compound	symmetry	functional	conduction-band effective mass [m_0]
monoclinic Ag4ZrTe3S	Cm, no. 8	r2SCAN	0.64